Calculations on MgZrIn (P4/nmm) with rSCAN yield a density of states within about 0.2 eV of the Fermi level of 0.610 states/eV per atom.

Calculations on Ag$_2$Pb$_3$ (P6$_3$/mmc) with LDA yield a density of states within about 0.2 eV of the Fermi level of 0.464 states/eV per atom.

With MS2, we obtain for Bi$_2$O$_2$Te (I4/mmm) a density of states within about 0.2 eV of the Fermi level of 0.058 states/eV per atom.

Calculations on La2InTe (R-3m) with PBEsol yield a density of states within about 0.2 eV of the Fermi level of 0.596 states/eV per atom, a mean Fermi velocity of 3.902 10⁵ m/s and an energy relative to the Cmcm structure of 96.47 meV/atom.

Calculations on MgSnB4 (P6/mmm) with WC yield a density of states within about 0.2 eV of the Fermi level of 0.293 states/eV per atom.

Calculations on B20 PtAl (under uniaxial strain of -2.4% in the [001] direction) with PBEsol+SOC yield a density of states within about 0.2 eV of the Fermi level of 0.193 states/eV per atom, an energy relative to the unstrained cell of 6.229 meV/atom and a uniaxial stress, positive in tension of -5.846 GPa.

With PBEsol, we obtain for LaNiIn (P$\bar{6}$2m) a density of states within about 0.2 eV of the Fermi level of 0.783 states/eV per atom.

Calculations on Ba$_2$RuPbS$_6$ (P4/mmm) with r2SCAN yield a density of states within about 0.2 eV of the Fermi level of 0.405 states/eV per atom, a spin polarisation near the Fermi level of -50.20 % and a largest spin moment on one atom of 2.013 μB.

With vdW-DF, we obtain for CsMg$_2$Sn$_2$As$_3$ (Pmmm) a density of states within about 0.2 eV of the Fermi level of 0.157 states/eV per atom.

Calculations on In$_3$Al$_2$N$_4$Sb (R3m) with PBEsol yield a density of states within about 0.2 eV of the Fermi level of 0.189 states/eV per atom.

Calculations on InTe-II (under uniaxial strain of -2.4% in the [111] direction) with PBEsol yield a density of states within about 0.2 eV of the Fermi level of 0.449 states/eV per atom, a mean Fermi velocity of 10.31 10⁵ m/s, an energy relative to the unstrained cell of 2.191 meV/atom and a uniaxial stress, positive in tension of -0.908 GPa.

Calculations on Ta$_7$Ir (Pm$\bar{3}$) with r2SCAN+rVV10 yield a density of states within about 0.2 eV of the Fermi level of 0.793 states/eV per atom.

Calculations on TaW$_4$Cr$_4$ (I4/mmm) (at a pressure of 12 GPa) with HSE06 yield a density of states within about 0.2 eV of the Fermi level of 0.380 states/eV per atom.

With LDA, we obtain for Y$_4$BiSb$_3$ (Cmmm) a density of states within about 0.2 eV of the Fermi level of 0.147 states/eV per atom.

Calculations on IrCo$_5$Ni$_4$ (P3m1) with r2SCAN yield a density of states within about 0.2 eV of the Fermi level of 0.834 states/eV per atom, a spin polarisation near the Fermi level of -58.10 % and a largest spin moment on one atom of 1.970 μB.

With r2SCAN+D3(BJ), we obtain for Ga$_2$S$_2$Te (R$\bar{3}$m) a density of states within about 0.2 eV of the Fermi level of 0.216 states/eV per atom.

Calculations on Ti$_2$CoSb (P2$_1$/m) with PBEsol yield a density of states within about 0.2 eV of the Fermi level of 0.814 states/eV per atom, a shear modulus (Hill average) of 55.18 GPa, a Young's modulus (Hill average) of 145.2 GPa, a Poisson's ratio (Hill average) of 0.315, a longitudinal speed of sound in a polycrystal of 5.425 km/s and a transverse speed of sound in a polycrystal of 2.818 km/s.

With HSE06, we obtain for Gd$_3$Sn$_7$ (Cmmm) a density of states within about 0.2 eV of the Fermi level of 0.336 states/eV per atom, a spin polarisation near the Fermi level of -3.04 % and a largest spin moment on one atom of 7.148 μB.

Calculations on PtHg$_5$ (P$\bar{6}$2m) with r2SCAN (remark: doubtful: it relaxed to a cell whose proportions differ from the given one's by over 8%) yield a density of states within about 0.2 eV of the Fermi level of 0.360 states/eV per atom.

Calculations on TiV3Pb2Ge2 (P3m1) with r2SCAN yield a density of states within about 0.2 eV of the Fermi level of 0.753 states/eV per atom, a spin polarisation near the Fermi level of 40.71 % and a largest spin moment on one atom of 1.786 μB.

With MS1, we obtain for A15 Mo3Pt (Pm-3n) (+2% biaxial strain in the (001) plane) a density of states within about 0.2 eV of the Fermi level of 1.048 states/eV per atom, an energy relative to the unstrained cell of 20.56 meV/atom and a mean in-plane stress, positive in tension of 10.70 GPa.

With WC, we obtain for NbW$_4$ (I4/m) a density of states within about 0.2 eV of the Fermi level of 0.398 states/eV per atom.

With OFR2, we obtain for Co3CuAl4 (P4/mmm) (-1.2% uniaxial strain along [100]) a density of states within about 0.2 eV of the Fermi level of 0.373 states/eV per atom.

With revTPSS, we obtain for MgIrSn$_2$ (Cmcm) a density of states within about 0.2 eV of the Fermi level of 0.287 states/eV per atom.